Simulation summary

| crystal | space group | theory | remark | mixing energy relative to NaTaO₃ and NaNbO₃ in the R3c structure [meV per atom] |
|---|---|---|---|---|
| NbTaNa₂O₆ | R3 | HSE | doubtful: it includes the strain energy of another functional's geometry | -0.833 |